Computed values

isolated slab with 5 metal-atom layers built from bulk ferroelectric Pca21 HfO2 in the (111) orientation, polar axis c, positive face has 1 O swapped out for N and negative face gains an equal number of H⁺ per 45 Å² cell; r2SCAN on r2SCAN+rVV10 geometries (remark: not checked against measurements; sensitive to the arrangement of H); vacuum level difference between the polar faces (positive minus negative): 0.37 eV
Si(100)-p(2×2) (clean, buckled dimers), N atom (in C2H6N; bonded to 2 C, and to Si of the surface) of reacted SiH3(NMe2) (split into SiH3 (on Si) and C2H6N (on Si)), coverage 0.85 × 10¹⁴ cm⁻²; HSE06 ΔSCF on r2SCAN+rVV10 geometries (remark: its lab check passed, but had no case like this; other products may be lower); binding energy E_b of the nitrogen 1s level with respect to the vacuum level of the surface without adsorbates (calibrated to one measured line): 403.22 eV
adsorbed layer of P atoms on Al/Rh-terminated RhAl(110), A = 1.01 nm²; rev-vdW-DF2; work function at an adsorbate density of 7.9 nm⁻²: 5.00 eV; Bader net charge per adsorbed species (mean) at 7.9/nm²: -0.17 e; work function at an adsorbate density of 9.9 nm⁻²: 5.15 eV; Bader net charge per adsorbed species (mean) at 9.9/nm²: -0.27 e; work function at an adsorbate density of 11.9 nm⁻²: 4.91 eV; Bader net charge per adsorbed species (mean) at 11.9/nm²: -0.23 e
Ru(0001) (clean), band of the B-F stretch of F bonded to B and Ru (one mode per cell) at the reacting site before the step F* + BF2* → BF3 (earlier: BF3 dissociates at its bond to F), simulation cell of 1.0 nm²; rev-vdW-DF2; d_avg of the bonds involved in the stretching mode: 1.388 Å
Al(CH3)2Cl adsorbed at the Al-terminated γ-TiAl(110) surface; optB88-vdW//rev-vdW-DF2 (remark: the same calculation in rev-vdW-DF2 missed its lab check on binding energies); ΔG_ads (harmonic approximation, 200 °C, 10 Pa): 0.09 eV; ΔG_ads (harmonic approximation, 300 °C, 10 Pa): 0.37 eV; ΔG_ads (harmonic approximation, 400 °C, 10 Pa): 0.65 eV
4H-SiC:Al (P63mc, 1.56% of C sites, [Al] = 7.6×10²⁰ cm⁻³), dopants: neutral and periodic, site: hexagonal, neighbors: 4 Si, lattice: undoped r2SCAN, site symmetry: 3m, SOC: off; DFT-r2SCAN (remark: not checked against measurements); computed E_g (undoped host): 2.605 eV
amorphous SiO2 with 4.1 OH per nm², Mo(CO)6 adsorbed on a full inhibitor layer of butyl(dimethylamino)dimethylsilane (bound by SiMe2(nBu)(NMe2) + H* → SiC6H15* + C2H7N; 2.1 per nm²), 1.45 nm² cell; r2SCAN+rVV10 (remark: one patch of a glass that a learned potential made; the slab has a lower form); nearest-neighbour distance from the molecule's C to inhibitor H: 2.61 Å; precursor Mo height above the top non-hydrogen atom of the undisturbed layer: 0.2 Å; sum of the Bader net atomic charges over the adsorbed molecule: -0.02 e
MoO2I2 adsorbed on Si-terminated Mo3Si(110); rev-vdW-DF2 (remark: this method missed its lab check); chemisorption or physisorption energy (negative if bound): -3.93 eV; ΔE_form (ref. Mo(s), HI(g), H2O(g), H2(g)): -4.51 eV